Calculated properties

Task: estimate the RPBE-D3//r²SCAN+rVV10 result for hexafluoroacetylacetone (enol) adsorbed on GaN(0001), with OH on three in four of the top Ga atoms and H2O on the rest (molecularly adsorbed at 0.95 per nm²) (remark: not checked against measurements; the slab has an unscreened polarization field; the surface is metastable, as it has a lower form; at best metastable, as a reacted form is lower in r2SCAN+rVV10).
Answer: adsorption energy, defined as E(adsorbate/surface) − E(surface) − E(free adsorbate) -0.47 eV